Calculated properties

Within GGA-PBEsol, monoclinic SnSiO4 [C2, #5] (+1.2% biaxial strain in the (010) plane) is found to have a hole mass (harmonic mean over directions) of 1.898 m_e.
Within revTPSS, Si5C [I-4m2] (-2% uniaxial strain along [001]) is found to have a density of states within about 0.2 eV of the Fermi level of 0.052 states/eV per atom.